{"formula": "alpha-quartz silicon(IV) oxide", "sg": "P3221, trigonal", "case": "(V(Si)–Zr(Si)) defect complex, net spin 0 μB at charge -2 and 1 μB at charge -3, in a metastable form at charge -2", "xc": "DFT-HSE06", "remark": "it has rearranged away from the named sites; the same atoms are lower as another defect; a lower electronic state was found; one charge is never the lowest (negative U); an unsure charge correction; one vibration describes it poorly; such values missed their lab check", "HR factor, q = -2, starting at the q = -3 geometry": 51, "effective vibrational quantum ħΩ at charge -2 along the generalized coordinate Q between charge states -2 and -3 [meV]": 47, "HR factor, q = -3, starting at the q = -2 geometry": 280, "effective vibrational quantum ħΩ at charge -3 along the generalized coordinate Q between charge states -2 and -3 [meV]": 15}
{"formula": "baddeleyite-type hafnium(IV) oxide", "case": "(H(i)–V(O)) defect complex, on the O site with 4 Hf neighbours at a mean 2.20 Å, net spin 1 μB at charge 0 and 0 μB at charge -1, in a metastable form at charge 0", "xc": "DD-r2SCAN", "remark": "one charge is never the lowest (negative U); one vibration describes it poorly; such values missed their lab check", "HR factor, q = 0, starting at the q = -1 geometry": 33, "effective vibrational quantum ħΩ at charge 0 along the generalized coordinate Q between charge states 0 and -1 [meV]": 47, "HR factor, q = -1, starting at the q = 0 geometry": 25, "effective vibrational quantum ħΩ at charge -1 along the generalized coordinate Q between charge states 0 and -1 [meV]": 42}